Calculated properties

Task: estimate the r2SCAN+rVV10 result for a substrate-free ZrO2 film with a thickness of 8 cation layers, cut parallel to the (011) plane of the polar Pca21 crystal (polar axis: c, cell: 1x2 (76 Å²), positive face: F⁻ added, negative face: F replaces O, 3 of each per cell) (remark: not checked against measurements; includes the effect of the field from its faces' net charge; it may have no barrier to the lower form; only metastable).
Answer: excess energy normalised to surface area, averaged over both sides, taking the crystal and free HF and H2O at 0 K as zero 0.856 J/m², total energy referenced to the monoclinic (P21/c) bulk crystal and isolated HF and H2O at T = 0 K 287.4 meV per cation and energy relative to the most stable structure found for this film 2 meV per cation